Q: What does PBEsol on r2SCAN geometries give for In_Ga at the (0001) I1 stacking fault in hexagonal GaN (P6_3mc) (charge state 0) (remark: not checked against measurements)?
A: The segregation energy at the site closest to the fault plane (negative = bound) is -0.001 eV.

Q: What does scalar-relativistic MP2 give for an isolated system of one neutral zirconium atom and one neutral molybdenum atom (zero of energy at infinitely separated atoms, lowest electronic state obtained) (remark: not checked against measurements; less sure, as one determinant describes the pair poorly; far from CCSD(T), as second order isn't enough)?
A: The E_int at R = 1.8 Å is -3.535 eV.

Q: What does ωB97X-D3(BJ) give for gaseous TaBr5 (name: tantalum pentabromide)?
A: The shortest center-to-ligand Ta-Br distance is 2.414 Å, the longest Ta–Br distance from the central atom to a ligand is 2.459 Å, the smallest Br–Ta–Br valence angle is 90 degrees and the maximum Br–Ta–Br valence angle is 180 degrees.

Task: estimate the a mean-field microkinetic model on r2SCAN+rVV10//rev-vdW-DF2 (worse than guessing on published processes) result for thermal ALD of ruthenium on Ru(0001) with [RuCl2(CO)3]2 as the precursor and B2H6 as the co-reactant (doses: 10 Pa for 2 s then 100 Pa for 10 s, with 5 s purges) (remark: this model missed its lab check; the model has no sink for the precursor's carbon, so any that stays limits growth).
Answer: low-temperature edge of the ALD window for temperatures scanned from 50 to 400 °C 150 °C

Task: estimate the HSE06 on r2SCAN geometries result for an O atom (bonded to 1 In, 1 Ga and 2 Zn at 2.03 to 2.12 Å) in glassy InGaZnO4 (quenched, defect-free, sample ID 2) (remark: such values missed their lab check; a learned potential made the glass).
Answer: oxygen-17 quadrupolar coupling C_Q -2.09 MHz

Task: estimate the RPBE ΔSCF on r2SCAN+rVV10 geometries result for an N atom (in C6H16NSi; bonded to 2 C and Si) of reacted SiH3(NiPr2) (split into C6H16NSi (on Mo) and H (on Mo)) on pristine molybdenum (110) substrate (at a coverage of 0.89/nm²) (remark: not checked against measurements; other products may be lower).
Answer: N 1s core-level shift (CLS) referenced to N coordinated by 2 C and Si in gas-phase SiH3(NiPr2), aligned to the vacuum level by adding the adsorbate-free surface's work function -1.14 eV

Task: estimate the scalar-relativistic r2SCAN result for an isolated system of one neutral lithium atom and one neutral bromine atom (lowest-lying electronic state obtained).
Answer: energy difference ΔE between the second-lowest and lowest electronic configurations found at a separation of 0.1 Å 0.16 eV, energy difference ΔE between the second-lowest and lowest electronic configurations found at a separation of 0.125 Å 0.04 eV, energy difference ΔE between the second-lowest and lowest electronic configurations found at a separation of 0.15 Å 0.28 eV, energy difference ΔE between the second-lowest and lowest electronic configurations found at a separation of 0.2 Å 0.51 eV, energy difference ΔE between the second-lowest and lowest electronic configurations found at a separation of 0.25 Å 0.54 eV and energy difference ΔE between the second-lowest and lowest electronic configurations found at a separation of 0.3 Å 0.59 eV

Task: estimate the PBEsol ΔSCF on r2SCAN+rVV10 geometries result for an F atom (bonded to Hf; one of 2 alike) of intact adsorbed HfF4 on pristine copper (111) substrate (at a coverage of 1.14/nm²) (remark: its lab check passed, but had no case like this).
Answer: BE(F 1s) relative to the Fermi edge with single-line experimental calibration 684.71 eV

Task: estimate the transition-state theory on rev-vdW-DF2//r2SCAN+rVV10 result for the reaction BuSH → SBu* + H* (by S-H scission; BuSH = butanethiol) on 1 ML H(fcc)/Co(0001) (10 Pa gas pressure, 0.84 nm² cell) (remark: this method missed its lab check on sticking probabilities).
Answer: Arrhenius E_a of the reaction from the adsorbed state at 250 °C 0.81 eV, log10 of the rate constant from the adsorbed state in s⁻¹ at 250 °C 3.8, log10 of the rate constant of the reverse reaction in s⁻¹ at 250 °C 12.5 and log10 of the reactive uptake coefficient at 250 °C -8.8

Q: What does harmonic transition-state theory on optB88-vdW//rev-vdW-DF2 give for the bond scission of adsorbed Ti(C2H4)Br3 that gives TiBr3* and C2H4* on the Al-terminated (110) surface of Al3Ti (remark: the same calculation in rev-vdW-DF2 missed its lab check on barriers; the program warned about an electronic state)?
A: The log10(k_rev/s⁻¹) at 300 °C, per site at unit coverages is 11.7.

Q: What does r2SCAN+rVV10 give for TiO2 (anatase) (101) surface, clean before treatment, with O loss of 2.6 atoms/nm² compensated by 2 F per lost O (1.16 nm² surface cell)?
A: The q_F from Bader charge analysis, averaged over added F with 2 Ti in the first coordination shell is -0.71 e and the mean F-Ti bond length for added F bonded to 2 Ti is 1.985 Å.

Q: What does r2SCAN+rVV10 give for a surface Hf atom (bonded to 6 O, and to O of the adsorbate; 1.8 Å below the adsorbate-free surface's top heavy atom; one of 2 alike) beside reacted CO2 (turned into CHO3 (with OH from the slab, on Hf)) on hydroxyl-covered monoclinic HfO2(-111) with OH densities of 2.3 nm⁻² (terminal) and 2.3 nm⁻² (bridging) (at a coverage of 0.76/nm²) (remark: other products may be lower)?
A: The shortest Hf–O bond length is 2.07 Å, the max. Hf-O bond distance is 2.27 Å and the length of the Hf-O bond to the adsorbed species is 2.19 Å.

Task: estimate the PBEsol result for silicon atoms randomly occupying platinum lattice sites in orthorhombic PtSi (Pnma) (Pt-site fraction 24%, overall site fraction 12.0/100) (remark: the perfect host distorts too; the lattice partly rebuilt itself on relaxing; a cell changed shape, which a film might not allow; not fully relaxed).
Answer: density 9.81 g/cm^3 and volume dilatation referred to a perfect lattice of as many sites (uncertain by no less than 0.5 percentage points) 3.8 %

Q: What does r²SCAN give for an O atom (bonded to 2 Ga and 2 Zn; 2.81 Å from the defect) at interstitial H (charge -1; as H on metal; nearest metals Zn at 1.6 Å, In at 2.1 Å, Ga at 2.4 Å, Ga at 3.1 Å and Ga at 3.2 Å) in non-crystalline In–Ga–Zn oxide with [In]:[Ga]:[Zn] = 1:3:2 (remark: such values missed their lab check; a learned potential made the glass; usually not the lowest form at this charge; includes a lasting rearrangement of the glass)?
A: The oxygen-17 quadrupolar coupling C_Q is -2.91 MHz and the EFG asymmetry parameter η is 0.66.

Q: What does DD-PBE0 on HSE06 geometries give for a nearest-neighbor Al_Ga–Va_Ga pair in monoclinic Ga2O3 (charge -1, spin 1, on the Ga site with 4 O at a mean 1.84 Å and the Ga site with 4 O at a mean 1.84 Å, about C2h symmetry, nucleus: Ga with 6 O at 1.92 to 2.11 Å, 3.46 Å from the atom with the most spin, mean of 2 alike) (remark: the isotropic part lacks core polarization)?
A: The isotropic hf interaction constant a of ⁶⁹Ga is -1.04 MHz and the anisotropic part (A∥ − a_iso)/2 of the ⁶⁹Ga hyperfine interaction is 0.21 MHz.

Task: estimate the ωB97X-D3(BJ) result for gaseous NHF (name: fluorohydridonitrogen).
Answer: zero-point energy 0.367 eV

Q: What does transition-state theory on rev-vdW-DF2 with r2SCAN+rVV10's prefactor give for an isolated Ta atom on bare Si(100) with tilted surface dimers in p(2×2) order (remark: the same calculation in r2SCAN+rVV10 missed its lab check on barriers)?
A: The hop frequency per pathway in the easiest direction at 25 °C is 1.2e-24 s⁻¹, the hop frequency per pathway in the easiest direction at 100 °C is 2.7e-17 s⁻¹, the hop frequency per pathway in the easiest direction at 250 °C is 6.6e-09 s⁻¹ and the hop frequency per pathway in the easiest direction at 400 °C is 0.00030 s⁻¹.

Task: estimate the PBE0-D3(BJ)//ωB97X-D3(BJ) result for gaseous GeCl3(NEt2) (name: trichloro(diethylamino)germane) (remark: not checked against measurements; the ion is at best metastable).
Answer: IE_ad 8.09 eV

Task: estimate the r2SCAN on HSE06 geometries result for Na_i in alpha-quartz SiO2 (P3_221) (charge 0, spin 1/2, about C1 symmetry, nucleus: O with 2 Si at 1.59 to 1.69 Å, 1.69 Å from the atom with the most spin) (remark: this charge is never the stable one; in a test radical the isotropic part was over 25% off the all-electron value).
Answer: ¹⁷O isotropic hyperfine coupling constant -137 MHz and ¹⁷O anisotropic HFCC A_aniso (A∥ = A_iso + 2A_aniso) -16.7 MHz

Q: What does RPBE give for interstitial C at the coincidence interface of C54 TiSi2(001) with Ru(0001) (one impurity atom per 0.79 nm², supercell of 1:3 surface unit cells, 29.9° in-plane rotation, 2% and 1.4% strain applied to ruthenium, indexed with a < b < c) (remark: not checked against measurements; an idealized interface, with no sites tried inside the Ru)?
A: The segregation energy at the most stable site, relative to an interstitial site in bulk TiSi2 (negative = favourable) is -0.66 eV.

Q: What does rev-vdW-DF2//r2SCAN+rVV10 give for the etch step (*F)3(*O)2(*OH)ZrF → the surface without it + ZrF4(g) (ZrF4 leaving; once the site has reacted with 4 HF) on bare monoclinic ZrO2(-111) (1.33 nm² cell) (remark: not checked against measurements; other bonds change too)?
A: The ΔE to separated products, best site found is 2.79 eV.

Task: estimate the rev-vdW-DF2 on r2SCAN+rVV10 geometries result for one rhenium atom on an unsupported 1H-phase WS2 monolayer with one sulfur vacancy on the upper side (remark: the same calculation in r2SCAN+rVV10 missed its lab check).
Answer: energy of the lowest-energy site referenced to the adatom on the pristine sheet -3.17 eV and relative energy of the pass-through transition state (zero: adatom on pristine sheet) 1.05 eV

Q: What does PBEsol ΔSCF on r2SCAN geometries give for Mg on Sn's site in rutile SnO2 (P42/mnm) (charge -2, atom: Sn with 6 O at 2.01 to 2.11 Å, 3.1 Å from the defect) (remark: such values missed their lab check, which had only other elements)?
A: The ΔBE(Sn 3d) vs. defect-free bulk is -0.91 eV.

Q: What does ωB97M-V//ωB97X-D3(BJ) give for the gas-phase dissociation SiH2F2⁺ → SiHF2 + H⁺ (remark: not checked against measurements)?
A: The energy change on dissociation at 0 K is 5.50 eV.

Q: What does rev-vdW-DF2//r2SCAN+rVV10 give for the reaction N-H* + MoO2Cl2 → N-MoO2Cl* + HCl on AlN(0001) surface terminated by NH2 on three quarters of the top Al and by NH3 on the remaining quarter (1.00 nm² supercell) (remark: r2SCAN+rVV10 missed its lab check on barriers; a higher saddle may lie on the way; a lower path may exist; other bonds change too; the polar slab has an unscreened field; the saddle may be that of another motion)?
A: The transition-state energy relative to the separated reactants is 0.02 eV.

Q: What does HSE06 give for interstitial C near the interface of SiO2 on 4H-SiC(1-100) (5.7 Å into the amorphous SiO2 from interface 1, bonded to 1 O + 1 Si at charge +2, bonded to 1 O + 2 Si at charge -2) (remark: one site in one model)?
A: The net spin polarization N↑ − N↓ in charge state +2 is 0.00 μB, the d(C–O), shortest bond of the C atom, q = +2 is 1.107 Å and the IAO charge on the carbon atom (q = +2) is 0.37 e.

Q: What does PBE0-D3(BJ) give for the gas-phase reaction Al(CH2CHCH2)I2 → AlI + CH2CHCH2I (remark: not checked against measurements)?
A: The reaction enthalpy at 298 K is 260.1 kJ mol⁻¹ and the molar reaction entropy at 298 K, 1 bar is 152 J/(mol K).

Task: estimate the r2SCAN+rVV10 on rescaled rev-vdW-DF2 geometries result for P-substituted Rh(100) (one host atom replaced in the top layer) (remark: the same calculation in rev-vdW-DF2 missed its lab check on pure metals).
Answer: substitutional impurity formation energy (μ_P set by gaseous PH3 minus 3/2 H2, μ_Rh by bulk solid Rh) -1.88 eV and segregation energy relative to the equivalent site 3.7 Å below the surface (negative if this site is favored) -1.64 eV

Task: estimate the transition-state theory on r2SCAN+rVV10 result for the reaction [C2H3O2]* + MoO2Br2 → Br* + [C2H3O2]MoO2Br at a full inhibitor layer of acetic acid (bound by AcOH + NH2* → C2H3O2* + NH3; 4.3 per nm²), less one molecule per cell, on amorphous Si3N4 with 4.3 NH2 and 4.3 NH per nm² (1.16 nm² cell, gas at 10 Pa) (remark: not checked against measurements; from a constrained structure, not a true saddle; its edge-sharing tetrahedra may be unusually reactive; one patch of a glass that a learned potential made; the slab has a lower form; with estimated vibrations).
Answer: log10(net TOF / s⁻¹) at 250 °C, without competing reactions -8.8, log10(net TOF / s⁻¹) at 400 °C, without competing reactions -7.0 and log10(net TOF / s⁻¹) at 550 °C, without competing reactions -5.9

Q: What does PBE0-D3(BJ)//ωB97X-D3(BJ) give for dissociative electron attachment to gas-phase InCl3(PH3) yielding InCl2(PH3)⁻ + Cl (remark: not checked against measurements)?
A: The thermochemical threshold at 0 K is 0.95 eV.

Task: estimate the PBE0-D3(BJ)//ωB97X-D3(BJ) result for the gas-phase dissociative electron attachment e⁻ + AlH(nBu) → AlH + nBu⁻ (remark: not checked against measurements).
Answer: thermochemical threshold at 0 K 2.05 eV

Q: What does B2GP-PLYP-D3(BJ)//ωB97X-D3(BJ) give for the gas-phase dissociation GeH2(OH2) → GeH2 + H2O (remark: not checked against measurements)?
A: The D_0 is 0.48 eV.